DFT results

Crystal, Functional, Valence offset (film less substrate) [eV], Conduction offset (film less substrate) [eV]
Cmce Ba5Sb4(201) on P21/c La2SiO5(010), r2SCAN+rVV10 with HSE06 band edges, 3.62, -1.91
"orthorhombic InVO4(001)/cubic RbH(110) heterojunction, lattice match 2", r2SCAN+rVV10 with HSE06 band edges, -2.47, -1.73
monoclinic Pb2O3(10-1)/tetragonal AlInAs2(112) [zincblende (110)] heterojunction, r2SCAN+rVV10 with HSE06 band edges, -1.30, -0.714
"Pm-3m KZnF3(100) on F-43m GaAs(100), fit 2", r2SCAN+rVV10 with HSE06 band edges, -3.33, 1.74
orthorhombic MgTi2O5(110)/rhombohedral MgTiO3(01-12) heterojunction, r2SCAN+rVV10 with HSE06 band edges, -0.242, -1.06
Fm-3m CeO2(111) on R-3 MgPSe3(0001), r2SCAN+rVV10 with HSE06 band edges, -0.430, 0.0460
Cmc21 Si2N2O(110) on P42/mnm TiO2(110), r2SCAN+rVV10 with HSE06 band edges, 1.27, 4.54
orthorhombic La3TaO7(001)/cubic La2Hf2O7(110) heterojunction, r2SCAN+rVV10 with HSE06 band edges, 0.488, -0.488
cubic Y2O3(110)/rhombohedral RbIO3(11-20) heterojunction, r2SCAN+rVV10 with HSE06 band edges, -0.293, 1.80
Fddd RuGa2(001) on R-3c Al2O3(0001), r2SCAN+rVV10 with HSE06 band edges, 3.96, -3.64
Fm-3m Li3Sb(110) on I-42d CuGaS2(101), r2SCAN+rVV10 with HSE06 band edges, 0.918, -0.237
cubic GaAs(110)/tetragonal SnO2(100) heterojunction, r2SCAN+rVV10 with HSE06 band edges, 3.20, 1.65
hexagonal ZnO(11-20)/columbite CaNb2O6(100) heterojunction, r2SCAN+rVV10 with HSE06 band edges, 1.13, -1.63
trigonal BaMg2P2(0001)/monoclinic Nb2O5(100) heterojunction, r2SCAN+rVV10 with HSE06 band edges, 3.32, 0.972
cubic Tl2PtCl6(111)/rhombohedral RbLuS2(0001) heterojunction, r2SCAN+rVV10 with HSE06 band edges, -1.89, -2.56
"tetragonal SnO2(100)/orthorhombic Ca3SiO(100) heterojunction, lattice match 4", r2SCAN+rVV10 with HSE06 band edges, -3.15, -0.855